Task: estimate the r²SCAN+rVV10 result for a surface Zr atom (bonded to 6 O, and to S of the adsorbate; 1.1 Å below the adsorbate-free surface's top heavy atom) beside intact adsorbed BuSH on clean (1̄11) face of ZrO₂ in the monoclinic phase (coverage 0.75 per nm²) (remark: at best metastable, as a reacted form is lower).
Answer: smallest bond length d(Zr–O) 2.09 Å, largest bond length d(Zr–O) 2.29 Å and distance from surface Zr to the bonded S atom of the adsorbate 2.82 Å